| Formula | Case | Method | Remark | Nearest-neighbor distance from the molecule's N to surface Al [Å] | Nearest-neighbor distance from the molecule's Hf to surface O [Å] | Maximum Hf-N bond elongation upon adsorption [%] | net charge of the adsorbed molecule by Bader charge analysis [e] |
|---|---|---|---|---|---|---|---|
| bare amorphous Al2O3 surface | tetrakis(ethylmethylamido)hafnium adsorbed, A = 1.11 nm² per cell | r²SCAN+rVV10 | crowded by its periodic images; includes a rearrangement of the surface; one patch of a glass that a learned potential made | 1.91 | 2.17 | 16 | -0.15 |